Simulation summary

compound, space group, system, method, result
La2Ni2In, P4/mbm, "(100) surface, 7.5 Å film", PBEsol, γ_surf 1.19 J/m^2
GeMgSr(001), Pnma, 4.2 Å film, PET-MAD-S 1.6 (machine-learned potential), γ_surf 0.64 J/m^2
Pt5Ti4Zn(101), P4/mmm, 11.1 Å film, r2SCAN+SOC, D(E) averaged from about 0.2 eV below to about 0.2 eV above EF 0.754 states/eV per atom
CdHg2S3(100), I-4m2, 8.3 Å film, optB88-vdW, VBM depth below vacuum 5.75 eV